Computed values

At the HSE06 level, ordered V3Al0.5Ga0.5 in Pm-3 (remark: doubtful: it includes the strain energy of another functional's geometry) shows an enthalpy of formation of -0.19 eV per atom.
According to rSCAN, Hf5FeS6 in P-31m (remark: not the ground state) has a total magnetic moment per atom of 0.35 μB/atom.
According to HSE06, Cs2KSbF6 in Fm-3m has an a-axis length of 9.565 angstrom, a density of 4.104 g cm⁻³ and an average nearest-neighbor distance ⟨d_NN⟩ of 2.471 angstrom.
According to HSE06, K2AgAuH6 in I4/mmm has a density of 4.268 g cm⁻³, an average nearest-neighbor distance ⟨d_NN⟩ of 1.930 angstrom, an a-axis length of 5.826 angstrom, a lattice parameter c of 8.921 angstrom, an average distance d_avg from Au to the 2 nearest atoms of 1.645 angstrom and an average distance d_avg from Ag to the 2 nearest atoms of 1.719 angstrom.